Tb3NS3 in Pnma
functional: HSE06
remark: 4f levels left out
calculated band gap E_g: 2.22 eV